Simulation summary

Task: estimate the PBEsol ΔSCF on r2SCAN+rVV10 geometries result for a surface Y atom (bonded to 5 O, and to O of the adsorbate; 1.4 Å below the adsorbate-free surface's top heavy atom; one of 3 alike) beside reacted acetic acid (split into C2H3O2 (on Y) and H (on O)) on fluorinated bixbyite Y<sub>2</sub>O<sub>3</sub>(111) with a bridging fluorine density of 3.1 × 10¹⁴ cm⁻² (at a coverage of 0.52/nm²) (remark: its lab check passed, but had no case like this; other products may be lower; less sure for a transition metal in a compound).
Answer: XPS chemical shift of Y 3d5/2 from the substrate component 0.49 eV

Task: estimate the PBEsol ΔSCF on r2SCAN+rVV10 geometries result for a Y atom (in C12H14Y; bonded to 10 C, and to 2 O of the surface) of the adsorbed product of the step O-H* + Y(MeCp)3 → O-Y(MeCp)2* + MeCpH on α-cristobalite SiO<sub>2</sub>(101) with 4.9 Q³ silanols/nm² (at a coverage of 0.61/nm²) (remark: not checked against measurements; the product may have lower forms; less sure for a transition metal in a compound).
Answer: core-level Y 3d5/2 binding-energy shift (relative to Y bonded to 15 C in gaseous Y(MeCp)3) -0.18 eV